Simulation summary

Calculations on the adsorbed product of the step H2O → OH* + H* (H2O dissociates at a bond to H) on uncovered (100) face of copper (adsorption density 0.99 nm⁻²) with r2SCAN on r2SCAN+rVV10 geometries (remark: the product may have lower forms) yield a work function after adsorption of 4.21 eV.
With r2SCAN on r2SCAN+rVV10 geometries, we obtain for reacted NF3 (split into FN (on Pt) and 2 × F (on Pt)) on bare Pt(111) (coverage 0.94 per nm²) (remark: other products may be lower) a work function after adsorption of 6.49 eV.
With r2SCAN on r2SCAN+rVV10 geometries, we obtain for intact adsorbed Hf(NEt2)4 on uncovered (0001) face of ruthenium (adsorption density 0.63 nm⁻²) a work function after adsorption of 3.26 eV.
With r2SCAN on r2SCAN+rVV10 geometries, we obtain for intact adsorbed Sn(NMe2)4 on bare TiN(100) (coverage 0.86 per nm²) (remark: at best metastable, as a reacted form is lower) a work function after adsorption of 2.25 eV.
With r2SCAN on r2SCAN+rVV10 geometries, we obtain for intact adsorbed WCl5 on bare (001) surface of C54-TiSi2 (adsorption density 0.64 nm⁻²) (remark: the thin slab distorts; the surface is metastable, as it has a lower form; at best metastable, as a reacted form is lower) a work function after adsorption of 5.04 eV.
With r2SCAN on r2SCAN+rVV10 geometries, we obtain for intact adsorbed TiCl4 on bare cubic TaN(100), distorted (coverage 0.65 per nm²) (remark: the thin slab distorts; the surface is metastable, as it has a lower form) a work function after adsorption of 3.81 eV.
With r2SCAN on r2SCAN+rVV10 geometries, we obtain for intact adsorbed HfCl4 on uncovered (110) face of tantalum (adsorption density 0.81 nm⁻²) (remark: partly dissociated, with a bond stretched by over 18%) a work function after adsorption of 4.19 eV.
With r2SCAN on r2SCAN+rVV10 geometries, we obtain for reacted SiMe3(NHSiMe3) (split into C5H16NSi2 (on Co) and CH3 (on Co)) on uncovered (0001) face of cobalt (adsorption density 0.68 nm⁻²) (remark: other products may be lower) a work function after adsorption of 4.31 eV.